Computed values

gahnite (ZnAl2O4) was studied in r²SCAN, where its energy of formation equals -2.9 eV per atom. When it is measured, the formation enthalpy is -2071 kJ/mol (298 K).
V2C in P-3m1 was studied in r²SCAN+D4, where its density equals 5.90 g/cm³, its energy above competing phases equals 13 meV/atom and its states at Fermi level equals 0.35 per eV per atom. In the lab, V2C (P-3m1) shows a density of 5.75 g/cm³ (Mo2C type, x-ray).
ordered Mg0.8Zn0.2Se in R3m (temperature: 300, grain: 20, mass of: Se, mass: 127.6) was studied in Boltzmann equation in r²SCAN+rVV10, with Se's mass set to 127.6, where its mean lattice thermal conductivity at 300 K by the Boltzmann equation in r2SCAN, with one element's mass changed equals 13.07 W/(m K), its lattice thermal conductivity in its best direction at 300 K by the Boltzmann equation in r2SCAN, with one element's mass changed equals 13.98 W/(m K), its lattice thermal conductivity in its worst direction at 300 K by the Boltzmann equation in r2SCAN, with one element's mass changed equals 11.25 W/(m K), its ratio of the best direction's lattice thermal conductivity to the worst's at 300 K by the Boltzmann equation in r2SCAN, with one element's mass changed equals 1.24, its mean lattice thermal conductivity with one isotope of each element at 300 K by the Boltzmann equation in r2SCAN, with one element's mass changed equals 14.05 W/(m K) and its mean width of the phonons, as a share of their frequency, at 300 K by the Boltzmann equation in r2SCAN, with one element's mass changed equals 0.74 %.
calcium ferrite-type SrIn2O4 was studied in derived from AMSET without the carriers' screening of phonons (r²SCAN's bands fitted to HSE06's, with spin-orbit coupling), and from the phonons' Boltzmann equation (r²SCAN), where its peak figure of merit with electrons at 900 K for the lattice scaled from 300 K equals 0.082.
Within r²SCAN, InTe2 in Cmcm is found to have a net moment of 0.0 μB per atom.
orthorhombic SiSe2 was studied in r²SCAN+rVV10, where its lattice thermal conductivity along a at 300 K by the Boltzmann equation in r2SCAN equals 0.71 W/(m K), its lattice thermal conductivity along b at 300 K by the Boltzmann equation in r2SCAN equals 0.81 W/(m K), its lattice thermal conductivity along c at 300 K by the Boltzmann equation in r2SCAN equals 15.14 W/(m K), its free path beyond which half of the heat is carried at 300 K by the Boltzmann equation in r2SCAN equals 20.5 nm, its mean lattice thermal conductivity with one isotope of each element at 300 K by the Boltzmann equation in r2SCAN equals 5.83 W/(m K) and its share of the heat-carrying phonons' scattering that is by four-phonon collisions at 300 K by the Boltzmann equation in r2SCAN equals 18.9 %.
CaIrIn4 in Pmma was studied in r²SCAN, where its density equals 8.26 g/cm³, its energy above competing phases equals -17 meV/atom, its cohesive energy equals 3.60 eV/atom and its states at Fermi level equals 0.21 per eV per atom.
Within r²SCAN+DMFT at 600 K with a fixed double counting, Ta3Mn2 in P4/mmm (remark: with mostly assumed scattering) is found to have a paramagnet's electronic thermal conductivity at 600 K by DMFT of 42.3 W/(m K).